{"compound": "TaWSi4", "space_group": "P4/mmm", "method": "DFT (PBEsol)", "density of states within about 0.2 eV of the Fermi level [states/eV per atom]": 0.214}
{"compound": "PbAtI", "space_group": "Cm, monoclinic", "method": "r2SCAN+rVV10", "mean distance from At to its 3 nearest neighbours [Å]": 3.305, "mean distance from I to its 3 nearest neighbours [Å]": 3.244}